RbCO2N3 in Pm by DFT-r2SCAN => m_e* 2.96 m0